First-principles data

PBEsol run on hexagonal V3As2Se3 [P-62m], +4.5% shear strain between [0001] and [1-100] (remark: not the ground state) finished: net magnetization = 0.39 Bohr magnetons per atom
PBEsol run on B2 NiMn finished: net magnetization = 2.16 Bohr magnetons per atom
revPBE run on orthorhombic CrNbO4 [Cmmm] finished: net magnetization = 0.50 Bohr magnetons per atom
r2SCAN run on K3MnF7 [P4/mbm] finished: net magnetization = 0.27 Bohr magnetons per atom
PBE run on hexagonal HfFe6Si6 [P6/mmm] (remark: not the ground state) finished: net magnetization = 0.57 Bohr magnetons per atom
LAK run on tetragonal Na2Mn2AsSb [P4mm] finished: net magnetization = 0.00 Bohr magnetons per atom
PBE run on tetragonal CaPbRu2O6 [P4/mmm] finished: net magnetization = 0.37 Bohr magnetons per atom
PBEsol run on orthorhombic FeSb [Cmcm], -0.5% biaxial strain in the (001) plane finished: net magnetization = 0.00 Bohr magnetons per atom
LDA (VWN) run on orthorhombic MnCoPtNi5 [Immm] finished: net magnetization = 1.04 Bohr magnetons per atom
PBE run on IrCoAl2 [P4/mmm], on the lattice of IrRhAl2 finished: net magnetization = 0.06 Bohr magnetons per atom
PBE run on hexagonal Ca5Ni9As7 [P-6] finished: net magnetization = 0.00 Bohr magnetons per atom
r2SCAN run on monoclinic CoInMnO4 [C2/c] finished: net magnetization = 0.71 Bohr magnetons per atom
LDA run on trigonal Mn2Sb2Te5 [P-3m1] finished: net magnetization = 1.09 Bohr magnetons per atom
PBEsol run on orthorhombic CoFeB [Ima2] finished: net magnetization = 0.97 Bohr magnetons per atom
LAK run on orthorhombic KTiOSe [Pmm2] finished: net magnetization = 0.25 Bohr magnetons per atom
HSE06 run on hexagonal perovskite RbNiCl3, -3% biaxial strain in the (0001) plane, other dimensions held finished: net magnetization = 0.40 Bohr magnetons per atom
LDA run on trigonal Co2Ni2Cu4Al7 [P3m1], -3.6% biaxial strain in the (0001) plane finished: net magnetization = 0.18 Bohr magnetons per atom
PBE run on pyrophanite (MnTiO3) [R-3] finished: net magnetization = 1.00 Bohr magnetons per atom
optB86b-vdW run on tetragonal Mn3Al [I4/mmm], +2% biaxial strain in the (001) plane, other dimensions held finished: net magnetization = 0.35 Bohr magnetons per atom
optB86b-vdW run on hexagonal Mn2As [P-62m], on the lattice of Mn2P finished: net magnetization = 1.16 Bohr magnetons per atom
HSE03 run on orthorhombic Gd2EuO3 [Imm2] finished: net magnetization = 0.00 Bohr magnetons per atom
PBE run on rutile VO2, +1.5% shear strain between [001] and [110] finished: net magnetization = 0.33 Bohr magnetons per atom
PBE run on cubic Mg3Fe3As4 [P-43m] (remark: not the ground state) finished: net magnetization = 0.46 Bohr magnetons per atom
PBEsol run on tetragonal Na4Mn4PAs3 [P4mm], +0.8% biaxial strain in the (100) plane finished: net magnetization = 0.00 Bohr magnetons per atom